First-principles data

Calculations on tetragonal AuHgRbI<sub>6</sub> [I-4m2] with HSEsol yield a formation energy from the elements of -0.5 eV/atom.